beta-cobalt(III) oxyhydroxide; HSE06; magnetic moment: 0.00 Bohr magnetons per atom
orthorhombic KCuPtSe3 [Cmcm, no. 63]; PBE; magnetic moment: 0.00 Bohr magnetons per atom
monoclinic NaMn4O8 [P2, no. 3]; r2SCAN+U (remark: the magnetic order is undecided); magnetic moment: 0.00 Bohr magnetons per atom
hexagonal CaSn(BO3)2 [P6_3/m, no. 176]; r2SCAN; magnetic moment: 0.00 Bohr magnetons per atom
tetragonal Cu2GaAlSe4 [I-42m, no. 121]; r2SCAN+rVV10; magnetic moment: 0.00 Bohr magnetons per atom
orthorhombic GdCu5In [Pnma, no. 62]; r2SCAN (remark: the magnetic order is undecided); magnetic moment: 0.00 Bohr magnetons per atom
tetragonal Li6BeSiH4 [I4/mmm, no. 139]; r2SCAN; magnetic moment: 0.00 Bohr magnetons per atom
tetragonal Sc2CuGa3 [I-42d, no. 122]; r2SCAN; magnetic moment: 0.00 Bohr magnetons per atom
trigonal CsY2AsS2 [P-3m1, no. 164]; r2SCAN+rVV10; magnetic moment: 0.00 Bohr magnetons per atom
monoclinic Tl2Cu3O4 [C2/m, no. 12]; r2SCAN+rVV10; magnetic moment: 0.00 Bohr magnetons per atom
orthorhombic ScRhSi2 [Pnma, no. 62]; PBE; magnetic moment: 0.00 Bohr magnetons per atom
tetragonal Sr2ScOsO6 [P4/mmm, no. 123]; r2SCAN; magnetic moment: 0.00 Bohr magnetons per atom